{"compound": "fluorinated Y2O3(111) surface of the bixbyite phase at a F coverage of 3.1 nm⁻²", "system": "top Y atom (originally bonded to 3 O and 3 F) carrying 1 OCH3 (the surface has 1 F fewer), 1.94 nm² cell", "method": "r2SCAN+rVV10", "Bader charge q of the yttrium atom [e]": 2.24, "Σq_Bader over the ligands [e]": -0.79, "displacement of the Y atom away from the surface [Å]": 0.00, "shortest Y–surface bond length [Å]": 2.18, "number of surface atoms still bonded to the Y atom": 5}